First-principles data

HSE06+SOC predicts that mobile holes (h⁺) in tetragonal Li$_{2}$PdF$_{6}$ (P4$_{2}$/mnm) (remark: The holes are so heavy that they may hop rather than move in bands, which the calculation assumes) has a max. power factor/τ (T = 300 K) of 11 ×10¹⁰ W/(m K² s), a max. power factor/τ (T = 600 K) of 11 ×10¹⁰ W/(m K² s) and a max. power factor/τ (T = 900 K) of 9.1 ×10¹⁰ W/(m K² s).
r2SCAN gives monoclinic La(CN$_{2}$)Cl (P2$_{1}$/m) (evaluated at temperature T = 300 K) a median free path ℓ of the phonons that carry heat of 17 nm, a median heat-carrier speed of 2.7 km/s and a median τ of heat-carrying phonons of 6.3 ps.
r2SCAN predicts that monoclinic Na$_{3}$NbO$_{4}$ (C2/m) has a formation energy per atom of -2.4 eV per atom.
r2SCAN predicts that cubic LiScPdGe (F$\bar{4}$3m) (evaluated at temperature T = 600 K) has an ω at 50% κ$_{ph}$ accumulation of 66 1/cm and an ω at 90% κ$_{ph}$ accumulation of 121 1/cm.
r2SCAN predicts that tetragonal ordered Mg$_{0.25}$Hg$_{0.25}$Zn$_{0.5}$S (I$\bar{4}$2m) (evaluated at temperature T = 300 K) has a median free path ℓ of the phonons that carry heat of 99 nm, a median heat-carrier speed of 1.9 km/s and a median τ of heat-carrying phonons of 42 ps.
r2SCAN and r2SCAN+rVV10 predicts that orthorhombic SeO$_{2}$ (P2$_{1}$2$_{1}$2$_{1}$) (remark: signs depend on the cell's orientation) has an ionic contribution to the Pockels coefficient r$_{63}$ of 6.45 pm/V, an ionic contribution to the Pockels coefficient r$_{41}$ of 6.09 pm/V and an ionic contribution to the Pockels coefficient r$_{52}$ of 2.11 pm/V.
r2SCAN+rVV10 gives MnInAlSe4 (I-4) (at 600 K) an ω at 50% κ$_{ph}$ accumulation of 33 1/cm and an ω at 90% κ$_{ph}$ accumulation of 62 1/cm.
r2SCAN+SOC gives mobile holes (h⁺) in chalcopyrite CuGaS$_{2}$ a max. power factor/τ (T = 300 K) of 15 ×10¹⁰ W/(m K² s), a max. power factor/τ (T = 600 K) of 43 ×10¹⁰ W/(m K² s) and a max. power factor/τ (T = 900 K) of 64 ×10¹⁰ W/(m K² s).
r2SCAN gives tetragonal V$_{5}$Sb$_{4}$ (I4/m) a maximum phonon frequency of 282 1/cm, a mean phonon frequency of 171 1/cm, a Debye temperature from the mean phonon frequency of 327 K, a largest gap in the vibrational density of states (VDOS) of 25 1/cm, a vibrational energy at 0 K of 31.7 meV per atom and a specific heat c$_{v}$ at 298 K of 0.284 J g⁻¹ K⁻¹.
r2SCAN predicts that orthorhombic BeSiAsP (I2$_{1}$2$_{1}$2$_{1}$) has a position of the strongest infrared absorption band of 546 1/cm, an integrated intensity of the strongest infrared absorption band of 267 km/mol, a total infrared intensity of 1101 km/mol and a largest ω$_{LO}$ among the polar modes of 580 1/cm.
r2SCAN predicts that brannerite-type CdV$_{2}$O$_{6}$ (evaluated at temperature T = 600 K) has a cubic anharmonic force as a percentage of the harmonic force at classical thermal displacements of 21, a percentage contribution of four-phonon processes to the scattering of heat-carrying phonons of 18 and a Wigner coherence term as a percentage of total κ$_{L}$ of 26.
r2SCAN+U gives orthorhombic AgPdCrO$_{4}$ (Imma) an E$_{hull}$ of 46 meV per atom and a crystallographic density D$_{x}$ of 6.60 g cm⁻³.